With SevenNet-0 (machine-learned potential), we obtain for Hf2S3 (C2/m) a B_0 of 90 GPa.

Calculations on trigonal ordered In0.5Al2.5As2Bi (P3m1, #156) with r2SCAN yield a volumetric mass density of 5.044 g/cm³, an average nearest-neighbor distance ⟨d_NN⟩ of 2.547 Å, a lattice parameter along the a axis of 4.185 Å, a c lattice constant of 21.00 Å and an avg. NN distance at the Bi site (4 neighbors) of 2.723 Å.

Calculations on monoclinic ordered MgSe0.5Te0.5 (Cm, #8) (ordered Cm structure) with PBEsol yield a volume of 30 Å3/atom.

Calculations on monoclinic CCdTS (C2, #5) with evGW0@r2SCAN yield a calculated bandgap of 0.5 eV. As measured, Cu2CdSnS4 (tetragonal, I-42m) has a band gap of 1.38 eV.